Computed values

DFT-r2SCAN run on orthorhombic NiVAs (Pnma) finished: density = 7.72 g/cm³, energy above competing phases = -23 meV/atom, cohesive energy = 4.55 eV/atom, states at Fermi level = 0.41 per eV per atom
DFT-HSE06 run on InAl3As4 (R3m) finished: calculated least direct gap = 1.83 eV, calculated band gap with spin-orbit coupling = 1.53 eV
G0W0 from r²SCAN, with spin-orbit coupling where it matters, at 300 K run on orthorhombic SiC (Pnnm), start: r²SCAN, carriers: holes finished: density-of-states mass of the holes by G0W0 = 1.80 mₑ
r²SCANh run on tetragonal GaLiSi2As4 (I-4) finished: net magnetic moment = 0.00 μB/atom
DFT-r2SCAN run on monoclinic Ga2La2PbBaO8 (P21) finished: volume = 15.4 Å³/atom
DFT-r2SCAN run on tetragonal AlZnRu2Sc4 (P4/mmm), (1 1 3)-oriented surface finished: surface energy = 1.69 J/m2
r²SCAN+rVV10 run on trigonal Mg2TeSe (P3m1) finished: density = 3.58 g/cm³, energy above competing phases = 35 meV/atom, cohesive energy = 3.43 eV/atom
DFT-r2SCAN run on tetragonal Fe2BaAs2 (I4/mmm) finished: density = 6.15 g/cm³, energy above competing phases = -90 meV/atom, cohesive energy = 4.11 eV/atom, states at Fermi level = 0.09 per eV per atom
DFT-HSE06 run on monoclinic La2Se3O9 (Cc) finished: calculated least direct gap = 5.39 eV
DFT-HSE06 run on triclinic NaKSb2Se2S2 (P1) finished: calculated band gap = 1.54 eV
r²SCAN+U run on CuTa2O6 (Immm) finished: density = 8.13 g/cm³, energy above competing phases = 18 meV/atom
r²SCAN+rVV10 run on monoclinic SnNa2S3 (C2/m), (1 0 -1)-oriented surface finished: surface energy = 0.42 J/m2